Calculated properties

## InGaZnO4 (amorphous, quench rate = 270 K/ps), O atom (bonded to 1 In and 3 Zn; 3.04 Å from the defect) at interstitial H (charge +1; as a hydroxyl; nearest metals Ga at 2.4 Å, Zn at 2.4 Å, Zn at 2.6 Å, Zn at 2.9 Å and Zn at 3.2 Å)
r2SCAN meta-GGA results
remark: such values missed their lab check; a learned potential made the glass
¹⁷O C_Q: 1.20 MHz
asymmetry η_Q of the quadrupole coupling tensor: 0.78